Calculations on orthorhombic OsB2 (Pmmn) with r2SCAN yield a maximum first-shell bond length around osmium of 2.296 angstrom. Calculations on Nb11Os (Immm) (at 12 GPa) with r2SCAN yield a maximum first-shell bond length around osmium of 2.767 angstrom and a relative volume variation of -5.505 %. With r²SCAN+rVV10, we obtain for OsTlOCl₄ (C2/m, no. 12) (+3% biaxial strain parallel to (100)) a maximum first-shell bond length around osmium of 1.896 angstrom and an out-of-plane strain normal to (100) of -2.892 %.